{"compound": "4H-silver", "space_group": "P63/mmc, no. 194", "system": "at the r2SCAN equilibrium geometry", "method": "LAK", "vF (Fermi-surface average) [×10⁵ m/s]": 15.0}
{"compound": "C15 Laves phase BaPd2", "space_group": "Fd-3m, no. 227", "system": "at the r2SCAN equilibrium geometry", "method": "HSE", "vF (Fermi-surface average) [×10⁵ m/s]": 4.86}